Q: What does DFT (PBEsol) give for Ga diffusion along the (10-12)[1-210] symmetric tilt grain boundary in hcp Ru (remark: the same calculation in r2SCAN missed its lab check; may depend on the cell's width)?
A: The migration energy of the Ga interstitial or interstitialcy along [10-1-1] is 1.84 eV.

Q: What does r2SCAN on rescaled PBEsol geometries give for a free-standing 0.59 nm diameter [100] nanowire of Ni (Fm-3m) (9 atoms per repeat, 300 K, current along the wire) (remark: not checked against measurements)?
A: The G<sub>ball</sub> is 4.86 G₀, the area-specific ballistic conductance G<sub>bal</sub>/A is 1.38 ×10¹⁵ S/m², the (G<sub>bal</sub>/A)/(G<sub>bal</sub>/A)_bulk is 0.822, the conductivity relative to bulk at the same constant relaxation time is 0.900 and the percentage of ballistic conductance carried by majority-spin electrons is 52 %.

Q: What does HSE06 ΔSCF give for an In atom (bonded to 5 O at 2.17 to 2.27 Å and 1 N at 2.20 Å; bonded to the added N; 2.1 Å into the amorphous In2O3 from the interface) at an O vacancy with added N (charge -1; at the interface) in a stack of amorphous HfO<sub>2</sub>/amorphous In<sub>2</sub>O<sub>3</sub> heterostructure (remark: atoms' shifts narrowly missed their lab check; one small model of the interface)?
A: The In 3d CLS vs. mean BE inside defect-free a-In<sub>2</sub>O<sub>3</sub> is -1.01 eV.

Q: What does r2SCAN with half a core hole give for an O atom (of a hydroxyl; neighbours Ga at 1.92 Å (which has 4 O), In at 2.13 Å (6 O); H at 0.976 Å; 0.98 Å from the defect) at interstitial H (charge +1; as a hydroxyl; nearest metals Ga at 2.5 Å, In at 2.6 Å, Ga at 2.7 Å, Ga at 2.8 Å and In at 3.2 Å) in amorphous In-Ga mixed oxide with a molar In-to-Ga ratio of 1:2 (broadening of 1 eV, energy axis shifted so the ZnO peak matches experiment) (remark: such values missed their lab check; a learned potential made the glass)?
A: The O K-edge XANES onset energy at σ = 0.25 Mb is 533.55 eV, the centroid energy of the O K-edge absorption spectrum between 528 and 548 eV is 540.27 eV, the E<sub>peak</sub> (O K-edge XAS, peak 1 of 3) is 534.7 eV, the O K-edge photoabsorption peak location (no. 2 of 3) is 539.2 eV and the position of the 3rd of 3 oxygen K-edge X-ray absorption peaks is 544.3 eV.

Q: What does harmonic transition-state theory on RPBE//rev-vdW-DF2 give for CNH(ads) → CN(ads) + H(ads) on Si-terminated IrSi(011), axes b < a < c, at an Si precoverage of 15.3 nm⁻² (A = 1.57 nm²) (remark: the surface itself rearranges; the barrier may be far too high, as the path may not begin at the reactant's lowest pose; the layer is metastable)?
A: The log10 of the backward rate constant in site⁻¹ s⁻¹ at 300 °C and unit coverages is -0.7.

Q: What does r2SCAN with half a core hole give for a hydroxyl's O at interstitial H (charge +1) in amorphous In-Ga-Zn-O (In:Ga:Zn = 2:2:1) (remark: such values missed their lab check; a learned potential made the glass; some sites include a lasting rearrangement of the glass)?
A: The average defect-induced shift in the oxygen K-edge absorption onset over the 3 sites with 2 In and 1 Ga bonded neighbours, each referenced to the same atom without the defect is 2.04 eV, the average defect-induced shift in the oxygen K-edge absorption onset over the 4 sites with 2 In and 1 Zn bonded neighbours, each referenced to the same atom without the defect is 2.23 eV, the per-atom defect-induced shift of the O K-edge onset, averaged over the 4 O sites coordinated by 3 In is 1.87 eV, the average defect-induced shift in the oxygen K-edge absorption onset over the 5 sites with 1 In and 1 Ga bonded neighbours, each referenced to the same atom without the defect is 1.36 eV, the average defect-induced shift in the absorption onset of the O K edge, same atom with and without the defect, for the 4 absorbing sites bonded to 1 In, 1 Ga and 1 Zn is 2.22 eV and the average defect-induced shift in the oxygen K-edge absorption onset over the 3 sites with 1 In and 1 Zn bonded neighbours, each referenced to the same atom without the defect is 1.84 eV.

Task: estimate the ωB97M-V//ωB97X-D3(BJ) result for the gas-phase dissociative ionization e⁻ + Y(OH)(OiPr)2 → Y(OH)(OiPr) + OiPr⁺ (rearranged) + 2 e⁻ (remark: not checked against measurements).
Answer: thermodynamic energy threshold E<sub>thr</sub> at 0 K 10.42 eV

Q: What does RPBE//r2SCAN+rVV10 give for the reaction Mg* + F* + Hdmae(g) → Mg(dmae)* + HF(g) (dmae = 2-dimethylaminoethoxide) at a top Mg atom (originally bonded to 5 F) on (110) surface of MgF<sub>2</sub> (cell area 1.58 nm²) (remark: not checked against measurements)?
A: The ligand uptake energy (negative = exothermic) is 0.54 eV.

Q: What does ωB97M-V/SMD//B3LYP-D4 give for the first intermediate in the aqueous cleavage of the Si-N bond of Si(OSiH3)(NH2)2-NHSiH3 (a cluster model of silicon oxynitride) by H2F3⁻ (3 further explicit waters, etchant at 1 mol/L, associative path; at this point: adduct)?
A: The Si-N WBO (bond to leaving group) is 0.76, the IAO partial charge of the central Si is 1.80 e, the IAO-derived partial atomic charge on the N being displaced is -1.18 e and the Wiberg bond order (WBO) of the new silicon–fluorine bond is 0.46.

Task: estimate the rev-vdW-DF2 result for the reaction Al(C2H5)3F* → Al(C2H5)2F* + C2H5* on Al-terminated D023-ZrAl3(110) (remark: this method missed its lab check).
Answer: forward activation barrier from the adsorbed reactant 0.54 eV

Q: What does HSE06 hybrid DFT give for S on O's site in HfZrO4 (Pc) (polar orthorhombic phase, Hf and Zr in alternate (001) planes, charge +3, spin 1/2, on the O site with 2 Hf and 1 Zr at a mean 2.11 Å, about C1 symmetry, nucleus: Hf with 6 O at 1.97 to 2.31 Å and 1 S at 2.51 Å, 2.51 Å from the atom with the most spin) (remark: this charge is never the stable one)?
A: The net spin within the atom's Voronoi cell is 0.090 electrons, the spin-up minus spin-down s occupation in the atom's PAW sphere is 0.002 electrons, the p-orbital spin population in the atom's PAW sphere is 0.007 electrons and the N<sub>d</sub>↑ − N<sub>d</sub>↓ in the atom's PAW sphere is 0.051 electrons.

Q: What does HSE06 on r2SCAN geometries give for an O atom (bonded to 4 In at 2.09 to 2.38 Å) in amorphous In-Zn mixed oxide with a molar In-to-Zn ratio of 5:1 (quenched sample no. 5, free of defects) (remark: such values missed their lab check; a learned potential made the glass)?
A: The oxygen-17 quadrupolar coupling C_Q is 3.46 MHz.